| Compound | Symmetry | Case | Functional | Result |
|---|---|---|---|---|
| Ni2Cu5Al | P4/mmm, no. 123 | spin-orbit: if heavy | phonons alone in r2SCAN, at 300 K | phonon-limited electrical resistivity at room temperature 3.22 micro-ohm cm; electronic mean free path ℓ at room temperature from r²SCAN, with any spin–orbit coupling correction included 29.9 nm |
| Co2FeSi | Fm-3m | - | phonons alone in PBEsol, with the spins held in order, at 300 K | phonon-limited electrical resistivity at room temperature 7.02 micro-ohm cm; electron mean free path due to electron-phonon scattering at room temperature 17.1 nm |
| Ti2GaB2 | P-6m2 | spin-orbit: if heavy | phonons alone in r2SCAN, at 300 K | phonon-limited electrical resistivity at room temperature 17.91 micro-ohm cm; electronic mean free path ℓ at room temperature from r²SCAN, with any spin–orbit coupling correction included 9.5 nm |
| Co3Be17Al4 | P-43m, no. 215 | spin-orbit: if heavy | phonons alone in r2SCAN, at 300 K | phonon-limited electrical resistivity at room temperature 32.59 micro-ohm cm; electronic mean free path ℓ at room temperature from r²SCAN, with any spin–orbit coupling correction included 5.4 nm |
| La3CuO | Pnma, no. 62 | spin-orbit: if heavy | phonons alone in r2SCAN, at 300 K | phonon-limited electrical resistivity at room temperature 149.81 micro-ohm cm; electron mean free path λ (300 K) 2.3 nm |
| Zr2B3 | Cmcm | spin-orbit: if heavy | phonons alone in r2SCAN, at 300 K | phonon-limited electrical resistivity at room temperature 20.30 micro-ohm cm; electronic mean free path ℓ at room temperature from r²SCAN, with any spin–orbit coupling correction included 8.9 nm |
| MnNiAs | F-43m | - | phonons alone in PBEsol, with the spins held in order, at 300 K | phonon-limited electrical resistivity at room temperature 14.12 micro-ohm cm; electron mean free path due to electron-phonon scattering at room temperature 11.0 nm |
| FeCo4Ni | P-6, no. 174 | - | phonons alone in PBEsol, with the spins held in order, at 300 K | phonon-limited electrical resistivity at room temperature 3.93 micro-ohm cm; electron mean free path due to electron-phonon scattering at room temperature 44.8 nm |